We ran r2SCAN+rVV10 on Ba4OCl6 (space group P63mc) and found that its compression modulus is 35 GPa.
We ran r2SCAN + SOC on C16H17BrN2O4 (space group P-1) and found that its bandgap (r2SCAN, SOC included) is 2.55 eV.
We ran r²SCAN on Ti4AuAlN2 (space group P-6m2) and found that its color coordinate L* is 77, its a* is -1, its b* is -1 and its CIELAB chroma C* is 1.
When triclinic BiNiO3 is calculated with r2SCAN+U, the hole eff. mass (24° from [10−1]) is 3.0 m_e, the hole eff. mass (14° from [101]) is 3.5 m_e and the mh* (15° from b*) is 3.9 m_e.